Mo4Se3Te5 in Pm, antimony-for-selenium substitution (Sb_Se) (site 1 of 3), on 1 of 6 sublattice sites by vdW-DF-C09 (remark: doubtful: it includes the strain energy of another functional's geometry) → substitution energy 1.71 eV